Computed values

Li₂SrS₂ (P3̄m1) | WC | ΔEf -1.79 eV atom⁻¹
Cd5Be3Se4Te4 (R3m) | DFT-r2SCAN | ΔEf -0.54 eV atom⁻¹
TaPt₂Se₄STe (Cm) | r2SCAN+D3(BJ) | ΔEf -0.50 eV atom⁻¹
VWTi2Si4 (Pmm2) | optB88-vdW (remark: doubtful: it includes the strain energy of another functional's geometry) | ΔEf -0.20 eV atom⁻¹
Ag2CdSiSe3Te (Cm) | DFT-HSE06 | ΔEf -0.42 eV atom⁻¹
Ag4CaP2 (R-3m) | r2SCAN+D3(BJ) | ΔEf -0.32 eV atom⁻¹
NaK₂F₃ (I4/mmm) | DFT-PBEsol | ΔEf -2.67 eV atom⁻¹
CsMg4P3 (P4/mmm) | PET-OMat-S (machine-learned potential) | ΔEf -0.67 eV atom⁻¹
CaP₂N₄ (Cc) | DFT-PBEsol | ΔEf -0.92 eV atom⁻¹
Ru₂PtAl₃ (Cmmm) | mBEEF (remark: doubtful: it includes the strain energy of another functional's geometry) | ΔEf -1.07 eV atom⁻¹
Ti₂PtAu (Cmmm) | DFT-r2SCAN | ΔEf -0.66 eV atom⁻¹
Zr₃Ir₂AgAl₃ (P6̄2m) | TM | ΔEf -0.66 eV atom⁻¹
PbSi₃Ge₄ (P3m1) | DFT-HSE06 (remark: doubtful: it includes the strain energy of another functional's geometry) | ΔEf 0.17 eV atom⁻¹
CsRbPdH₄ (P4̄n2) | DFT-r2SCAN | ΔEf -0.34 eV atom⁻¹
ZnIn₂SnO₆ (R3) | MACE-MPA-0 (machine-learned potential) | ΔEf -1.69 eV atom⁻¹
Na₄Br₂IClF₄ (Amm2) | PBEsol+D3 (remark: doubtful: it includes the strain energy of another functional's geometry) | ΔEf -1.87 eV atom⁻¹
MgPb₃SnS₅ (R3m) | mBEEF | ΔEf -0.67 eV atom⁻¹
LaSc₂AlN₄ (Pmmm) | SevenNet-0 (machine-learned potential) | ΔEf -1.45 eV atom⁻¹
Ni₄Cu₃ (R3) | rMS-RPBEl (remark: doubtful: it includes the strain energy of another functional's geometry) | ΔEf 0.04 eV atom⁻¹
BaAg₂S₂ (P3̄m1) | DFT-r2SCAN | ΔEf -1.06 eV atom⁻¹
La3O2S (P-3m1) | PBEsol+D3(BJ) | ΔEf -2.80 eV atom⁻¹
Hf₄Mo (R3̄m) | DFT-HSE06 (remark: doubtful: it includes the strain energy of another functional's geometry) | ΔEf 0.06 eV atom⁻¹
NaKPdC₂ (P3m1) | MACE-MPA-0 (machine-learned potential) | ΔEf 0.00 eV atom⁻¹
half-Heusler TaIrGe | DFT-HSE06 | ΔEf -0.81 eV atom⁻¹
Au₃InAl₂ (P4/mmm) | DFT-HSE06 | ΔEf -0.20 eV atom⁻¹
inverse Heusler Fe₂CoGa | DFT (LDA) (remark: doubtful: it includes the strain energy of another functional's geometry) | ΔEf -0.12 eV atom⁻¹
Cd₃ZnSe₄ (R3m) | DFT-PBEsol | ΔEf -0.57 eV atom⁻¹
MnTaGaC (P3̄m1) | MACE-MPA-0 (machine-learned potential) | ΔEf -0.34 eV atom⁻¹
YPt₂Al (P6₃/mmc) | LAK (remark: doubtful: it includes the strain energy of another functional's geometry) | ΔEf -1.26 eV atom⁻¹
Ba₃Sb₂O₈ (R3̄m) | r2SCAN+D3(BJ) | ΔEf -2.37 eV atom⁻¹
Pd₂Ag₂Zn (I4/mmm) | optB88-vdW | ΔEf -0.28 eV atom⁻¹
Zr₄Ta₄AgAu₃ (I4mm) | MACE-MPA-0 (machine-learned potential) | ΔEf -0.27 eV atom⁻¹